DFT results

* O vacancy near the interface between monoclinic HfO2(001) and amorphous SiO2, HfO2 on top, 2.5 Å into monoclinic HfO2 from interface 1, site bonded to 4 Hf: HSE06 (remark: one site in one model; this method missed its lab check) ε(+2/0) − E_VBM (monoclinic HfO2) 3.53 eV, (+2/0) trap depth below the conduction band of monoclinic HfO2 (EC − ET) 2.15 eV, (+2/0) charge transition level above the VBM of amorphous SiO2 4.08 eV, conduction band minimum of amorphous SiO2 minus the (+2/0) charge transition level 3.39 eV, ε(0/-1) − E_VBM (monoclinic HfO2) 5.09 eV, (0/-1) trap depth below the conduction band of monoclinic HfO2 (EC − ET) 0.59 eV